| Formula | Space group | Method | Remark | k (589 nm) |
|---|---|---|---|---|
| ClLaSe | F-43m | GW (G₀W₀@PBE) | - | 0.000 |
| CsRbHgTe | F-43m | DFT (r2SCAN) | doubtful: two programs disagree under PBEsol | 0.001 |